First-principles data

compound	space group	system	theory	H₂O adsorption energy (RPA) [eV]
MgGaF₅ (0 1 0) surface	C222₁, No. 20	sites: 1	the study of adsorption in the RPA (on RPBE's orbitals and r2SCAN's structures)	-1.52